DFT results

According to HISS, oxygen-vacancy–nitrogen complex near the interface of an amorphous Al2O3 film on amorphous InGaZnO4 (at a depth of 0.4 Å in amorphous Al2O3 from interface 2) (remark: one site in one model; includes a wider rearrangement of the stack; a lower state of another sort isn't counted; an unsure charge correction; a lower structure may be missing; not checked against measurements) has a binding energy (positive if bound) relative to a free N atom (Fermi level at the VBM of amorphous InGaZnO4) of 8.51 eV.
At the HSE06 hybrid DFT level, the N-decorated V_O near the interface between the (100) face of orthorhombic Hf0.5Zr0.5O2 and amorphous SiO2 (0.3 Å beyond interface 1, inside orthorhombic Hf0.5Zr0.5O2) (remark: one site in one model; the passivant doesn't stay bonded at the defect; includes a wider rearrangement of the stack; its depth differs with its charge; not checked against measurements) shows a binding energy (positive if bound) relative to a free N atom (Fermi level at the VBM of orthorhombic Hf0.5Zr0.5O2) of 7.63 eV.
At the r2SCAN meta-GGA level, V_O+N near the a-Al2O3/ZnO(11-20) interface (at a depth of 0.5 Å in amorphous Al2O3 from interface 1) (remark: one site in one model; not checked against measurements) shows a binding energy (positive if bound) relative to a free N atom (charge 0 before and after) of 5.94 eV.
At the HISS level, N added to a regular Si-Si bond near the interface of SiO2 on Si-strained Si0.5Ge0.5(001) (in the Si0.5Ge0.5, 1.6 Å away from interface 1) (remark: one site in one model; the defect moves or rebonds away from this site; not checked against measurements) shows a binding energy (positive if bound) relative to a free N atom (charge +1 before and after) of 8.14 eV, a binding energy (positive if bound) relative to a free N atom (Fermi level at the VBM of Si0.5Ge0.5) of 6.84 eV and a binding energy (positive if bound) relative to a free N atom (Fermi level at mid-gap of Si0.5Ge0.5) of 6.35 eV.
According to r2SCAN meta-GGA, oxygen-vacancy–nitrogen complex near the interface of an amorphous ZrO2 film on amorphous SiO2 (at a depth of 1.2 Å in amorphous ZrO2 from interface 1) (remark: one site in one model; the defect moves or rebonds away from this site; a lower structure may be missing; not checked against measurements) has a binding energy (positive if bound) relative to a free N atom (Fermi level at mid-gap of amorphous ZrO2) of 3.02 eV.
At the r2SCAN meta-GGA level, the oxygen vacancy with an added nitrogen atom near the interface of Al2O3 deposited on Al0.25Ga0.75N(0001) (Al0.25Ga0.75N(0001)/a-Al2O3, Ga face, interface 1, distance 0.8 Å into a-Al2O3) (remark: one site in one model; a nearby site is lower; a lower state of another sort isn't counted; a lower structure may be missing; not checked against measurements) shows a binding energy (positive if bound) relative to a free N atom (charge +2 before and after) of 2.36 eV, a binding energy (positive if bound) relative to a free N atom (Fermi level at the VBM of Al0.25Ga0.75N) of 2.36 eV and a binding energy (positive if bound) relative to a free N atom (Fermi level at mid-gap of Al0.25Ga0.75N) of 4.60 eV.